Simulation summary

Formula; Space group; Functional; Result
Ni3Fe3Cu2; Cmmm, orthorhombic; DFT-PBEsol; mean distance from Fe to its 12 nearest neighbours 2.495 Å
Fe3Ir3Co8; Cmmm, orthorhombic; DFT-r2SCAN; mean distance from Fe to its 12 nearest neighbours 2.616 Å
Fe3Ir8; C2/m; DFT-PBEsol; mean distance from Fe to its 12 nearest neighbours 2.657 Å
Mn2FeCo5Ni12; Pm, monoclinic; DFT-r2SCAN; "mean distance from Fe to its 12 nearest neighbours 2.497 Å; mean distance from Co to its 12 nearest neighbours 2.480 Å"
PdFe2Cu2Ni2; P-1, triclinic; DFT-r2SCAN; mean distance from Fe to its 12 nearest neighbours 2.573 Å